Computed values

When GaBi [Cmcm, #63] is calculated with r²SCAN+rVV10, the number of 4s electrons per gallium atom in filled states is 1.3, the centroid of the occupied Ga 4s PDOS (EF = 0) is -5.61 eV, the number of 4p electrons per gallium atom in filled states is 1.9, the centroid of the occupied Ga 4p PDOS (EF = 0) is -3.96 eV, the number of 6s electrons per bismuth atom in filled states is 1.8 and the centroid of the occupied Bi 6s PDOS (EF = 0) is -10.79 eV.

When Fr2V3O8 [P4bm, #100] is calculated with r²SCAN+U, the number of 3d electrons per vanadium atom in filled states is 3.0, the occupied V 3d band center relative to the valence band maximum is -4.46 eV, the number of 2p electrons per oxygen atom in filled states is 4.8 and the occupied O 2p band center relative to the valence band maximum is -3.78 eV.

When Rb2KRuO4 [C2, #5] is calculated with DFT-r2SCAN, the number of 2p electrons per oxygen atom in filled states is 5.0 and the occupied O 2p band center relative to the valence band maximum is -4.01 eV.

When LaCuIn2 [I4/mmm, #139] is calculated with DFT-r2SCAN, the number of 5d electrons per lanthanum atom in filled states is 2.6, the centroid of the occupied La 5d PDOS (EF = 0) is -2.27 eV, the number of 4f electrons per lanthanum atom in filled states is 0.1, the centroid of the occupied La 4f PDOS (EF = 0) is -1.60 eV, the number of 3d electrons per copper atom in filled states is 9.7 and the centroid of the occupied Cu 3d PDOS (EF = 0) is -3.01 eV.

When CsHgPuS3 [Cmcm] is calculated with r²SCAN+rVV10, the number of 5p electrons per cesium atom in filled states is 6.0, the occupied Cs 5p band center relative to the valence band maximum is -9.05 eV, the number of 5d electrons per mercury atom in filled states is 9.9, the occupied Hg 5d band center relative to the valence band maximum is -7.81 eV, the number of 6d electrons per plutonium atom in filled states is 2.1 and the number of 5f electrons per plutonium atom in filled states is 5.4.

When Na2S2O3 [P21/c] is calculated with DFT-r2SCAN, the number of 3p electrons per sulfur atom in filled states is 3.0, the occupied S 3p band center relative to the valence band maximum is -2.15 eV, the number of 2p electrons per oxygen atom in filled states is 4.9 and the occupied O 2p band center relative to the valence band maximum is -3.50 eV.

When WRu3 [P63/mmc, #194] is calculated with DFT-r2SCAN, the number of 5d electrons per tungsten atom in filled states is 4.8, the centroid of the occupied W 5d PDOS (EF = 0) is -2.88 eV, the number of 4d electrons per ruthenium atom in filled states is 7.2 and the centroid of the occupied Ru 4d PDOS (EF = 0) is -2.86 eV.

When MgCuZn3 [Cmcm, #63] is calculated with DFT-r2SCAN, the number of 3d electrons per copper atom in filled states is 9.8, the centroid of the occupied Cu 3d PDOS (EF = 0) is -3.59 eV, the number of 3d electrons per zinc atom in filled states is 10 and the centroid of the occupied Zn 3d PDOS (EF = 0) is -7.76 eV.

We ran r²SCAN+U on V4O3F5 [Cm, #8] and found that its number of 3d electrons per vanadium atom in filled states is 3.2, its occupied V 3d band center relative to the valence band maximum is -2.48 eV, its number of 2p electrons per oxygen atom in filled states is 5.0, its occupied O 2p band center relative to the valence band maximum is -4.61 eV, its number of 2p electrons per fluorine atom in filled states is 5.6 and its occupied F 2p band center relative to the valence band maximum is -7.21 eV.

We ran DFT-r2SCAN on Ba5SrMg4 [P4/mmm] and found that its number of 5p electrons per barium atom in filled states is 6.0 and its centroid of the occupied Ba 5p PDOS (EF = 0) is -14.33 eV.

We ran r²SCAN+rVV10 on Cu-MOF-74 (C8H2Cu2O6) and found that its number of 3d electrons per copper atom in filled states is 9.3, its occupied Cu 3d band center relative to the valence band maximum is -2.45 eV, its number of 1s electrons per hydrogen atom in filled states is 0.7, its occupied H 1s band center relative to the valence band maximum is -6.32 eV, its number of 2p electrons per carbon atom in filled states is 2.3 and its occupied C 2p band center relative to the valence band maximum is -5.67 eV.

When BiSnSe3 [P21/m, #11] is calculated with r²SCAN+rVV10, the number of 6s electrons per bismuth atom in filled states is 2.0, the centroid of the occupied Bi 6s PDOS (EF = 0) is -11.00 eV, the number of 6p electrons per bismuth atom in filled states is 2.3, the number of 5s electrons per tin atom in filled states is 1.6, the centroid of the occupied Sn 5s PDOS (EF = 0) is -6.68 eV and the number of 5p electrons per tin atom in filled states is 1.9.

We ran DFT-r2SCAN on SrPd2Al3 [P6/mmm, #191] and found that its number of 4d electrons per palladium atom in filled states is 9.4, its centroid of the occupied Pd 4d PDOS (EF = 0) is -3.77 eV, its number of 3p electrons per aluminum atom in filled states is 2.4 and its centroid of the occupied Al 3p PDOS (EF = 0) is -3.08 eV.

When FeZnAl2 [P4/mmm, #123] is calculated with DFT-r2SCAN, the number of 3d electrons per iron atom in filled states is 7.1, the centroid of the occupied Fe 3d PDOS (EF = 0) is -1.99 eV, the number of 3d electrons per zinc atom in filled states is 9.9, the centroid of the occupied Zn 3d PDOS (EF = 0) is -8.23 eV, the number of 3p electrons per aluminum atom in filled states is 2.6 and the centroid of the occupied Al 3p PDOS (EF = 0) is -4.50 eV.

We ran DFT-r2SCAN on PuPt [Cmcm] and found that its number of 6d electrons per plutonium atom in filled states is 2.2, its centroid of the occupied Pu 6d PDOS (EF = 0) is -3.01 eV, its number of 5f electrons per plutonium atom in filled states is 5.3, its centroid of the occupied Pu 5f PDOS (EF = 0) is -0.95 eV, its number of 5d electrons per platinum atom in filled states is 8.9 and its centroid of the occupied Pt 5d PDOS (EF = 0) is -3.57 eV.

We ran DFT-r2SCAN on CaLaY4 [C2/m] and found that its number of 5d electrons per lanthanum atom in filled states is 2.6, its centroid of the occupied La 5d PDOS (EF = 0) is -0.93 eV, its number of 4f electrons per lanthanum atom in filled states is 0.1, its centroid of the occupied La 4f PDOS (EF = 0) is -0.58 eV, its number of 4d electrons per yttrium atom in filled states is 2.0 and its centroid of the occupied Y 4d PDOS (EF = 0) is -0.92 eV.